Calculated properties

| compound | symmetry | functional | result |
|---|---|---|---|
| Ag2Al2TeSe3 | C2 | r2SCAN+rVV10 and r2SCAN | C<sub>44</sub> 22.1 GPa; C<sub>55</sub> 14.1 GPa; C<sub>66</sub> 21.7 GPa; C<sub>15</sub> -7.5 GPa; C<sub>25</sub> 1.0 GPa; C<sub>35</sub> 3.1 GPa |
| ordered Sn<sub>0.5</sub>Ge<sub>0.5</sub>S | No. 31 | r2SCAN+rVV10 and r2SCAN | C<sub>44</sub> 25.1 GPa; C<sub>55</sub> 38.6 GPa; C<sub>66</sub> 26.7 GPa |